Computed values

We ran r2SCAN on the (30-2) surface of Co2PtGe4As2 [P21/c] and found that its work function is 4.8 eV.
We ran r²SCAN+rVV10 on the (010) surface plane of Be4CdTe5 [Cmc21] and found that its surface energy is 0.5 J/m2.
When Ba3HfO5 [Amm2] is calculated with r2SCAN, the hole self-trapping energy is 0.60 eV and the depth of the self-trapped hole's level is 1.53 eV.
We ran r2SCAN on TaAuO4 [P2/c] and found that its computed band gap is 1.2 eV.
We ran r2SCAN on Y5Sc2S8 [Immm] and found that its magnetic moment is 0.0 μB/atom.
We ran r2SCAN on CoSn3O7 [P-1] and found that its density is 6.68 g/cm³, its energy above competing phases is 68 meV/atom and its cohesive energy is 4.80 eV/atom.
When Al4Ni14Co26PrLiB12 [R3m] is calculated with r2SCAN, the density is 7.88 g/cm³, the energy above competing phases is 43 meV/atom and the states at Fermi level is 0.62 per eV per atom.
We ran r2SCAN on Be4Zn3O7 [P21] and found that its bulk modulus is 188 GPa.